First-principles data

According to HSE06-D3(BJ)//r²SCAN+rVV10, the reaction Ge2H6(g) → Ge2H5* + H* (dissociative adsorption; Ge2H5 goes to the Ge atom and H to the Sn atom) at the two atoms of one dimer (bare Ge and bare Sn) on otherwise H-covered Ge(001)-2×1 (2.56 nm² cell) (remark: not checked against measurements) has an E$_{ads}$ of the unreacted molecule (negative = bound) of -0.75 eV and a reaction energy relative to the separated reactants of -1.67 eV. According to HSE06 ΔSCF on r²SCAN+rVV10 geometries, a C atom (bonded to 3 H and Al; C-Al 1.98 Å) of intact adsorbed AlMe2(OiPr) on (-111)-oriented monoclinic ZrO$_{2}$ after surface hydroxylation (4.5 × 10¹⁴ OH/cm² in bridging sites) (coverage = 0.75/nm2) (remark: its lab check passed, but had no case like this; a bond of the surface opens) has an E$_{B}$(C 1s) (adsorbate-free surface E$_{vac}$ = 0, calibrated to one experimental line) of 287.95 eV.